PbMg₄ (P-3m1)
functional: DFT (r2SCAN)
near-Fermi-level density of states (DOS, window half-width ≈ 0.2 eV): 0.345 states/eV per atom

C₆H₁₀O₃ (P3₂)
functional: GW (G0W0 from HSE06)
calculated lowest direct band-gap energy E_dir: 8.688 eV

MgSn2S2Se (I4mm)
functional: DFT (r2SCAN)
mean atomic volume: 24.3 Å³/atom

CoTa2Ge2 (C2/m)
functional: DFT (LDA)
near-Fermi-level density of states (DOS, window half-width ≈ 0.2 eV): 0.598 states/eV per atom

MgSnF6 (P312)
functional: DFT (PBEsol)
softest optical mode frequency at q = 0 (negative if unstable): 123.2 cm^-1
mean clamped-ion dielectric constant: 2.191
n∞ (orientational average): 1.480
birefringence Δn (ne − no): 0.007

FeOCl (P2/c)
functional: LDA+U
magnetization M: 0.00 μB per atom

Bi₂Sr₂O₂Se₃ (C2/m), +1.5% biaxial strain in the (001) plane
functional: DFT (PBEsol)
remark: doubtful
mh* (harmonic average over directions): 0.416 m_0

InTi₂ScN (P4/mmm)
functional: DFT (PBEsol)
near-Fermi-level density of states (DOS, window half-width ≈ 0.2 eV): 0.866 states/eV per atom
shear modulus (VRH average): 75.04 GPa
E_VRH: 192.4 GPa
elastic constant C11: 242.7 GPa
elastic constant C12: 134.9 GPa
elastic constant C13: 80.44 GPa

C₄O₂Se₄ (P2₁/c), at 3 GPa
functional: DD-RSH-CAM+SOC
calculated band-gap energy: 3.88 eV

Al₃CrZr₃Si₂ (P-62m)
functional: SevenNet-l3i5 (machine-learned potential)
formation energy: -0.60 eV atom⁻¹

NiPd₅Ge₄ (Pm)
functional: DFT (r2SCAN)
near-Fermi-level density of states (DOS, window half-width ≈ 0.2 eV): 0.192 states/eV per atom

zincblende HgS
functional: vdW-DF3-opt1
shear modulus (VRH average): 13.26 GPa
E_VRH: 36.99 GPa
energy difference ΔE with respect to the P3221 phase: 34.07 meV per atom
νH: 0.395
longitudinal wave speed cL in a polycrystal: 3.194 km/s
speed of sound (shear waves, polycrystal): 1.333 km/s
experiment: HgS (cinnabar, P3121): longitudinal speed of sound = 2.4 km/s, transverse speed of sound = 1.27 km/s